| compound | symmetry | system | method | remark | result |
|---|---|---|---|---|---|
| FeGeNb | Pnma, orthorhombic | (010) slab, 9.5 Å thin film | DFT-HSE06 | doubtful: it includes the strain energy of another functional's geometry | surface energy 0.25 J/m^2 |
| CrN | I4/mmm, tetragonal | H on the N site (H_N), 1 out of 16 | DFT-PBEsol | - | DOS within ~0.4 eV of EF 0.538 states/eV per atom; M_tot per cell 0.000 μ_B; largest local spin magnetic moment μ_spin 2.027 μ_B |
| Ag2CdSSe3Si | Cm, monoclinic | (010) slab, 12.2 Å thin film | DFT-HSE06 | - | IP 6.26 eV |
| Pt4SSe9V | P3m1, trigonal | neutral Pt monovacancy (v_Pt) (site 3 of 4), 45 atoms per supercell, pure elements as reference | PET-OMat-S (machine-learned potential) | doubtful: it includes the strain energy of another functional's geometry | E_f 3.01 eV |
| CaHf2N4Sc | Imma, orthorhombic | neutral N monovacancy (V_N) (next to 2 Ca, 3 Hf and 1 Sc), cell size N_atoms = 32 | DFT-r2SCAN | - | DOS within ~0.4 eV of EF 0.188 states/eV per atom |
| AgF6FrGe | P312, trigonal | neutral F self-interstitial (F_i), cell size N_atoms = 27 | DFT-HSE06 | - | calculated widest gap in the density of states around EF 3.685 eV; calculated energy of the lowest unoccupied state relative to the highest occupied state 1.553 eV; M_tot per cell 1 μ_B; largest local spin magnetic moment μ_spin 0.315 μ_B |
| URh2B2C | Fmmm | - | MGGAC | - | DOS within ~0.4 eV of EF 0.392 states/eV per atom; spin polarization P close to the Fermi level 43.44 %; largest local spin magnetic moment μ_spin 2.376 μ_B |
| S8VZr3 | R-3m, rhombohedral | two-dimensional crystal, thickness of 2 layers | DFT-PBEsol | - | E_vac − EF 5.94 eV |
| Al5As2GaP4 | Cm, monoclinic | C on the P site (C_P) (site 1 of 4), 25% C doping | DFT-PBEsol | - | calculated widest gap in the density of states around EF 0.678 eV; calculated energy of the lowest unoccupied state relative to the highest occupied state 0.000 eV |
| ordered Ba0.5Ca0.5Al2Se2Te2 | C222, orthorhombic | - | DFT (LDA) | - | electron effective mass 0.37 m_e |
| ordered LiIn0.5Al0.5Se2 | I-42m, tetragonal | Ge on the In site (Ge_In), 1 out of 4 | r2SCAN+rVV10 | doubtful | M_tot per cell 0.095 μ_B; largest local spin magnetic moment μ_spin 0.019 μ_B |
| Ni2TeY2 | P-6m2, hexagonal | - | DFT-HSE06 | doubtful: it includes the strain energy of another functional's geometry | E_f -0.85 eV/atom |
| Cu2TeSe3 | Cc | - | PET-OMat-S (machine-learned potential) | - | bulk elastic modulus 36 GPa |
| ordered Ga0.4Al0.6 | R-3m, rhombohedral | neutral Al self-interstitial (Al_i), Al-rich environment, 65 atoms per supercell | DFT-r2SCAN | doubtful: a label or description may not fit the structure that was computed | E_f 1.57 eV |
| ISbTe | C2/m, monoclinic | neutral Sb self-interstitial (Sb_i), cell size N_atoms = 36 | r2SCAN+D3(BJ) | - | max. displacement of host atoms 1.206 Å |
| Bi3KMg2Zn2 | R-3m, rhombohedral | - | DFT-HSE06 | - | calculated band gap 0.16 eV |
| double perovskite LaMgNaO6W | C2/m, monoclinic | Rb on the Na site (Rb_Na), 1 out of 4 | r2SCAN+D3(BJ) | - | ΔE_sub 0.21 eV |
| Ca2Co2CuO5 | Amm2, orthorhombic | - | MACE-MPA-0 (machine-learned potential) | - | volume per atom 12.4 Å³/atom |
| AuCu4Zn4 | I4/mmm, tetragonal | Hg on the Zn site (Hg_Zn), 1 out of 12 | DFT-PBEsol | - | DOS within ~0.4 eV of EF 0.291 states/eV per atom |
| RhTa | P4/nmm, tetragonal | neutral Ta monovacancy (V_Ta), cell size N_atoms = 32 | DFT-r2SCAN | - | average nearest-neighbor outward relaxation at the defect site -0.092 Å; max. displacement of host atoms 0.347 Å |
| SnTa3 | Pm-3n, cubic | - | TASK | - | DOS within ~0.4 eV of EF 0.892 states/eV per atom |
| ordered Hf1.5Zr1.5CN2 | P3m1, trigonal | Ge on the C site (Ge_C) (next to 6 Zr), 1 out of 6 | DFT (LDA) | - | DOS within ~0.4 eV of EF 0.288 states/eV per atom |
| F11NaVZr2 | C2/m, monoclinic | Cl on the F site (Cl_F) (site 4 of 5), 1 out of 22 | LC-ωPBE | doubtful | calculated widest gap in the density of states around EF 8.800 eV |
| PuRu | Pm-3m, cubic | (110) slab, 7.0 Å thin film | DFT-PBEsol | doubtful | surface energy 1.35 J/m^2 |